Calculated properties

r2SCAN run on La2AcBC2N [Cmcm, #63], (201)-oriented surface finished: surface energy σ = 0.89 J/m2
r2SCAN+rVV10 run on Y2C2Te [C2/m, #12], (100)-oriented surface finished: surface energy σ = 0.88 J/m2
r2SCAN run on PaIrSi [F-43m, #216], (100)-oriented surface (remark: may be polar) finished: surface energy σ = 1.47 J/m2
r2SCAN+rVV10 run on AuRhS2 [P6_3/mmc, #194], (21-30)-oriented surface finished: surface energy σ = 1.03 J/m2
r2SCAN+rVV10 run on Pd4Pt5Bi [I4/mmm], (118) surface finished: surface energy σ = 1.80 J/m2
r2SCAN+rVV10 run on Ta2MoTe2S4 [R-3m, #166], (0001)-oriented surface finished: surface energy σ = 0.19 J/m2
r2SCAN run on Pb2CuBS4 [I-4, #82], (111)-oriented surface (remark: perhaps lowered by a distortion) finished: surface energy σ = 0.18 J/m2
r2SCAN run on thallium iridate (Tl2Ir2O7) [P3_121, #152], (01-11)-oriented surface finished: surface energy σ = 1.31 J/m2